First-principles data

crystal & symmetry & method & result \\
\hline
NbTaCu₃O₈ & P1 & DFT-HSE06 & theoretical E_g^dir 3.38 eV; theoretical energy gap including spin-orbit interaction 3.28 eV \\
AgLiCs₂F₆ & P3̄m1 & DFT-r2SCAN & atomic volume 17.8 Å³/atom \\
ZrSr₆O₈ & Fm3̄m & DFT-r2SCAN & energy separation between the two highest valence bands 0.00 eV \\
Y7Al & Fm-3m & DFT-r2SCAN & reflectivity (450 nm) 47 %; reflectivity (550 nm) 55 %; reflectivity (633 nm) 64 %; reflectivity (650 nm) 66 % \\